{"formula": "YHSe", "sg": "P-6m2", "xc": "DFT (r2SCAN)", "mean phonon frequency ⟨ω⟩ for Y atoms [1/cm]": 164, "mean phonon frequency ⟨ω⟩ for H atoms [1/cm]": 1001, "mean phonon frequency ⟨ω⟩ for Se atoms [1/cm]": 155}
{"formula": "Mg3SiO4F2 norbergite", "xc": "DFT (r2SCAN)", "mean phonon frequency ⟨ω⟩ for Mg atoms [1/cm]": 333, "mean phonon frequency ⟨ω⟩ for Si atoms [1/cm]": 603, "mean phonon frequency ⟨ω⟩ for O atoms [1/cm]": 513, "mean phonon frequency ⟨ω⟩ for F atoms [1/cm]": 304}
{"formula": "LiLa4AuO8", "sg": "Cmmm", "xc": "DFT (r2SCAN)", "mean phonon frequency ⟨ω⟩ for Li atoms [1/cm]": 306, "mean phonon frequency ⟨ω⟩ for La atoms [1/cm]": 142, "mean phonon frequency ⟨ω⟩ for Au atoms [1/cm]": 150, "mean phonon frequency ⟨ω⟩ for O atoms [1/cm]": 366}
{"formula": "ordered Sn0.125Ge0.875", "sg": "P-43m", "xc": "DFT (r2SCAN)", "phonon band center [1/cm]": 178, "θ_D (from mean phonon frequency) [K]": 342, "largest phonon band gap [1/cm]": 0, "ZPE [meV per atom]": 33.1, "c_V(298 K) [J/g·K]": 0.296}